Calculated properties

At the r²SCAN level, MgZr2Au intermetallic [#99] shows a ρλ along the worst axis of 19.6 ×10⁻¹⁶ Ω m².
According to r²SCAN, Sc4Ru2CuIn intermetallic [#166] has an EFG Vzz (Cu) of 0.88 ×10²¹ V/m², a ηQ(Cu) of 0.00, an abs(CQ) for Cu of 4.69 MHz, a maximum copper nuclear quadrupole resonance (NQR) frequency of 2.35 MHz, an EFG Vzz (In) of -1.19 ×10²¹ V/m² and a ηQ(In) of 0.00.
According to r²SCAN+rVV10, the thallium cerium yttrium sulfide Tl4Ce3YS8 [#166] has a conduction-band effective mass parallel to the ab plane of 6.2 m_e and a me* along c of 4.8 m_e.
At the r²SCAN+U+rVV10 level, RbCrSn2Cl8 [P-1] shows an average QTAIM atomic volume of Rb of 28.4 Å³, an average QTAIM atomic volume of Cr of 9.1 Å³, an average QTAIM atomic volume of Sn of 23.7 Å³ and an average QTAIM atomic volume of Cl of 30.7 Å³.
At the r²SCAN level, Ti2MoTc3 intermetallic [#123] shows a Drude plasma frequency of 5.46 eV, a √⟨v_F²⟩ of 4.83 ×10⁵ m/s, a bulk resistivity × electron mean free path of 9.64 ×10⁻¹⁶ Ω m², a minimum plasma frequency of 4.88 eV, a maximum Drude plasma frequency of 5.73 eV and an electrical resistivity times electron mean free path (ρ·λ) for transport along the best axis of 9.12 ×10⁻¹⁶ Ω m².
According to r²SCAN, La2Ni4PdGa3 intermetallic [#115] has an average QTAIM atomic volume of La of 21.0 Å³, an average QTAIM atomic volume of Ni of 15.6 Å³, an average QTAIM atomic volume of Pd of 19.5 Å³ and an average QTAIM atomic volume of Ga of 16.3 Å³.
At the r²SCAN level, NiPdZn6 [P4/mmm] shows a shear modulus of 41.5 GPa, a Young modulus of 113 GPa, a Poisson's ratio (μ) of 0.36, a density ρ of 8.75 g/cc, a bulk modulus −V(∂P/∂V) of 133 GPa and an elastic anisotropy (universal index) of 3.0.
According to r²SCAN, Ca3Ag2Al7 intermetallic [#166] has a single-crystal elastic constant C11 of 128 GPa, a single-crystal elastic constant C12 of 36.0 GPa, a single-crystal elastic constant C13 of 38.1 GPa, a single-crystal elastic constant C33 of 147 GPa, a single-crystal elastic constant C44 of 45.7 GPa and a single-crystal elastic constant C14 of -3.2 GPa.
At the r²SCAN level, Sc12MgFe6 intermetallic [#204] shows a N(EF) of 0.99 per eV per atom.
According to r²SCAN, Tl2Mg(SeO3)2 [#166] has a hull distance of 0.0 meV per atom, a cohesive energy of 3.86 eV atom⁻¹, a density ρ of 6.55 g/cc and a formation energy with SOC of -1.286 eV atom⁻¹.
According to r²SCAN+rVV10 shifted to the HSE06 gap, TlMgSbCl6 [#149] has an ordinary refractive index at 589 nm of 2.05 and an index of refraction for c-polarized light (589 nm) of 2.03.
At the r²SCAN level, Ba2SiO2S2 [#11] shows a nearest-neighbour Si–O distance of 1.63 Å, a nearest-neighbour Si–S distance of 2.13 Å and a nearest-neighbour Ba–O distance of 2.77 Å.